Simulation summary

We ran LDA on tetragonal WSO2 (space group P4/mmm, No. 123) (remark: doubtful: the cell and its end members may not have kept one structure) and found that its E_mix (ref. WO3 and WS3, both Pm-3m) is 7.738 meV/atom.